Computed values

Task: estimate the PBEsol on r2SCAN+rVV10 geometries result for anatase-phase TiO2 doped with 1 Ti-site and 1 interstitial Be per 8-formula-unit cell (lowest-energy configuration found, zero stress, space group P1, axes of the ideal anatase cell with a ≤ b) (remark: not checked against measurements).
Answer: average BEC of Ti along a 6.13 e, bb component of the Born effective charge tensor averaged over Ti sites 6.41 e, average c-axis Born charge of titanium 5.18 e, average BEC of Be along a 2.01 e, bb component of the Born effective charge tensor averaged over Be sites 2.10 e and average c-axis Born charge of beryllium 2.16 e

Task: estimate the PBEsol + Landauer transport result for W substituting for Si at the (112)[1-10] symmetric tilt grain boundary in C11b MoSi2 (1.22 solute atoms per nm²) (remark: the same calculation in r2SCAN missed its lab check on pure metals' clean boundaries; may not be converged; sensitive to the cell, as the crystal has few channels).
Answer: change in specific resistance relative to the clean grain boundary -5.1 fΩ m², AR 8.65 fΩ m², average electron reflection coefficient 55.5 % and conductance per area from the Landauer formula 0.06420 ×10¹⁵ S/m²

Task: estimate the r2SCAN result for an O atom (neighbours Ga at 1.84 Å (which has 3 O), Zn at 1.88 Å (4 O), In at 2.15 Å (6 O), In at 2.61 Å (7 O); 2.95 Å from the defect) at an O vacancy (charge +1; the missing O was bonded to 1 In, 2 Ga and 1 Zn; nearest metals Ga at 1.8 Å, Ga at 1.9 Å, In at 2.7 Å, Zn at 2.9 Å and Zn at 3.7 Å) in underdense amorphous InGaZnO4 of density 5.24 g/cm³ (remark: not checked against measurements; a learned potential made the glass; this form is never the stable one in HSE06).
Answer: ¹⁷O isotropic hyperfine coupling constant -47.8 MHz, smallest-magnitude principal value of the ¹⁷O hyperfine tensor -36.2 MHz, ¹⁷O hyperfine coupling Ayy (intermediate-magnitude principal value) -36.4 MHz and ¹⁷O hyperfine principal value (largest in magnitude) -70.8 MHz

Q: What does r2SCAN+rVV10 give for SiH4 adsorbed on bare monoclinic ZrO2(-111) (coverage 0.75 per nm², intact) (remark: at best metastable, as a reacted form is lower in r2SCAN+rVV10)?
A: The deformation energy of the surface is 0.91 eV, the distortion energy of the adsorbate, E_dist,ads is 1.60 eV, the interaction energy of the deformed adsorbate and surface is -3.21 eV, the Ec^nl contribution to E_ads is -0.25 eV, the change in zero-point energy upon adsorption is 0.11 eV and the highest harmonic wavenumber of the adsorbate is 2214 cm-1.

Q: What does r2SCAN give for an In atom (bonded to 6 O; 2.82 Å from the defect) at interstitial H (charge -1; as a hydroxyl; nearest metals Zn at 2.6 Å, In at 2.7 Å, In at 2.8 Å, Zn at 2.9 Å and In at 3.1 Å) in amorphous In-Zn-O with In:Zn = 2:1 (remark: not checked against measurements; a learned potential made the glass; it may ionize in a larger cell; metals trap two of the electrons, and in HSE06 such forms are almost never as stable as charge +1; without the cell's charged background, about 0.2 eV higher per unit of positive charge; with the core hole its sign may differ)?
A: The initial-state indium 1s core-electron binding energy minus its mean value in the film without defects is -0.03 eV and the change in the atom's initial-state In 1s binding energy on introducing the defect is 0.01 eV.

Task: estimate the PBEsol result for the band of the scissor of NH2 bonded to Si (one mode per cell) at the reacting site after the step NH3(g) → NH2* + H* (at the two atoms of one dimer (bare Si and bare Si)) on clean Si(001)-2×1 (2.4 nm² cell) (remark: the product may have lower forms).
Answer: harmonic wavenumber 1486 cm-1

Task: estimate the scalar-relativistic MP2 result for the sodium–iron neutral-atom pair in isolation (lowest electronic state found, relative to the separated-atom limit) (remark: not checked against measurements).
Answer: interatomic potential energy U(r) at r = 0.45 Å 785.6 eV, interatomic potential energy U(r) at r = 0.5 Å 569.2 eV, interatomic potential energy U(r) at r = 0.6 Å 322.6 eV, interatomic potential energy U(r) at r = 0.7 Å 198.1 eV, interatomic potential energy U(r) at r = 0.8 Å 127.3 eV and interatomic potential energy U(r) at r = 0.9 Å 81.47 eV

Task: estimate the rev-vdW-DF2//r2SCAN+rVV10 result for the reaction N-H* + Mo(C6H6)2 → N-Mo(C6H6)(C6H6·H)* on (3 NH2 + 1 NH3) per 4 top Al atoms on AlN(0001) (cell footprint 1.00 nm²) (remark: not checked against measurements; a structure isn't fully relaxed; the polar slab has an unscreened field).
Answer: ΔEr for forming the adsorbed products from the non-interacting reactants 1.61 eV